| Formula | Symmetry | Method | Compression modulus [GPa] |
|---|---|---|---|
| Sc4CuBi2 | P-4m2 | r2SCAN+rVV10 | 74 |
| Y2Zr2Cu2O | I4/mmm | r2SCAN | 107 |